First-principles data

With r2SCAN+rVV10, we obtain for Li6Mg5In4Cl20 [C2/m] (no spin) a mean atomic volume of 21.7 Å3/atom.